Computed values

With optB88-vdW//rev-vdW-DF2, we obtain for the surface reaction Ir(CH2CHCH2)2(CH2CCH2)(a) → Ir(CH2CHCH2)2(a) + CH2CCH2(a) over Si-terminated IrSi(011) (axes b < a < c) (remark: this method puts whole depositions too far uphill) a reaction energy E_rxn, non-interacting separate adsorbates of 0.09 eV.

Calculations on the reaction Mo(NtBu)2(NMe2)2 → Mo(NtBu)2(NMe2)* + NMe2* (Mo(NtBu)2(NMe2)2 = bis(tert-butylimido)bis(dimethylamido)molybdenum) on native oxide of molybdenum, modeled as amorphous MoO3 with 4.1 OH per nm² (1.46 nm² cell) with r2SCAN+rVV10 (remark: not checked against measurements; one patch of a glass that a learned potential made) yield a reaction energy from the separated reactants to the adsorbed products of -1.79 eV.

With r2SCAN+rVV10, we obtain for the reaction [C4H9S]* + Mo(MeCp)(CO)2(NO) → [C4H9S]Mo(MeCp)(CO)(NO)* + CO (Mo(MeCp)(CO)2(NO) = dicarbonyl(methylcyclopentadienyl)(nitrosyl)molybdenum) at a full inhibitor layer of butanethiol (bound by BuSH → C4H9S* + ½ H2; 5.9 per nm²), less one molecule per cell, on clean Mo(110) surface (1.54 nm² cell) (remark: not checked against measurements; other bonds change too) a reaction energy from the separated reactants to the adsorbed products of -2.42 eV and an overall reaction energy, separated reactants to separated products of 0.70 eV.

Calculations on the reaction RuCp2* → Ru(Cp)* + (Cp)* on Ru(0001) with r2SCAN+rVV10//rev-vdW-DF2 (remark: this method puts whole depositions too far uphill) yield a reaction energy E_rxn, non-interacting separate adsorbates of -2.42 eV.